First-principles data

Crystal & Space group & Functional & ρλ along the worst axis [×10⁻¹⁶ Ω m²] \\
\hline
tetragonal TiRh4Zn2Sn & No. 123 & r2SCAN meta-GGA & 22.1 \\
tetragonal Mn12Ge4N3 & No. 83 & r2SCAN meta-GGA & 35.3 \\
LaMg2Cu2Sn2 & R-3m & r2SCAN meta-GGA & 32.9 \\
monoclinic Ca3Cu2Ga4 & No. 12 & r2SCAN meta-GGA & 26.0 \\
Hf2TaPt9 & P4/mmm & r2SCAN meta-GGA & 41.8 \\
tetragonal Hf10AgSb5 & No. 97 & r2SCAN meta-GGA & 56.4 \\
Ba2PtZn3Ge4 & P-4m2 & r2SCAN meta-GGA & 54.3 \\
Y3Cu4Zn4 & Immm & r2SCAN meta-GGA & 17.4 \\